Calculated properties

- an N dangling bond (backed by two Si) near the interface of Si3N4 on the polar faces of Al0.25Ga0.75N, 2.6 Å into the amorphous Si3N4 from interface 2, the N face, (000-1), of Al0.25Ga0.75N against Si3N4: r²SCAN (remark: one site in one model; shallow levels aren't counted) thermodynamically stable charge state for E_F at the Al0.25Ga0.75N valence band maximum 1 e, stable charge state for the Fermi level at the Al0.25Ga0.75N conduction band minimum -1 e
- interstitial O atom near the interface of Al2O3 with Al0.25Ga0.75N(0001), 0.9 Å into the amorphous Al2O3 from interface 1, the Ga face, (0001), of Al0.25Ga0.75N against Al2O3, bonded to 3 Al at charge +1, bonded to 3 Al at charge -2: HISS (remark: one site in one model; shallow levels aren't counted; the defect moves or rebonds away from this site; its depth differs with its charge) thermodynamically stable charge state for E_F at the Al0.25Ga0.75N valence band maximum 1 e, stable charge state for the Fermi level at the Al0.25Ga0.75N conduction band minimum -2 e